Task: estimate the rev-vdW-DF2 result for solid Cr(C10H12O2)(CO)3 (C10H12O2 has SMILES CC1(c2ccccc2)OCCO1) (molecular crystal, space group P-1, 2 formula units per primitive cell).
Answer: average Cr–C bond length 2.091 Å, shortest O···H contact between neighbouring molecules 2.37 Å, shortest C···H contact between neighbouring molecules 2.65 Å, shortest O···C contact between neighbouring molecules 3.16 Å and shortest Cr···O contact between neighbouring molecules 4.10 Å